MgAg2 in Cmcm, (001) face, 11.9 Å film by WC (remark: doubtful: it includes the strain energy of another functional's geometry) => surface energy per unit area 0.92 J/m^2
InAl2N3 in P3m1, (11-20) face, 4.9 Å film by PET-OMat-S (machine-learned potential) => surface energy per unit area 1.68 J/m^2
Ge5Si2C in P3m1, (11-20) face, 5.6 Å film by PET-OMAD-S (machine-learned potential) => surface energy per unit area 0.83 J/m^2
CoNiAl2 in P4/mmm, (110) surface, 4.0 Å film by SevenNet-l3i5 (machine-learned potential) => surface energy per unit area 1.62 J/m^2